[r²SCAN+U] HgMnO3 in P-1, no. 2: formation enthalpy = -1.25 eV atom⁻¹